Calculated properties

Rh7Ga (Fm-3m), [001] axis strained uniaxially by +1.6% by hybrid DFT (HSE06) → lowest Γ-point phonon frequency excluding acoustic modes (imaginary reported as negative) 115.7 cm^-1
CoPd2Al3 (P-3m1) by DFT (PBEsol) → bulk modulus K 176 GPa